{"compound": "Si4GeSn3", "space_group": "R3m", "system": "neutral Sn-on-Si antisite (next to 4 Si), 32-atom cell", "method": "RPBE", "density of states within about 0.4 eV of the Fermi level [states/eV per atom]": 0.130}
{"compound": "Ni20Mg3B6", "space_group": "Fm-3m", "system": "Co_Ni (14-fold site), 1 in 20", "method": "DFT-r2SCAN", "remark": "doubtful", "density of states within about 0.4 eV of the Fermi level [states/eV per atom]": 0.659, "spin polarisation near the Fermi level [%]": -10.26}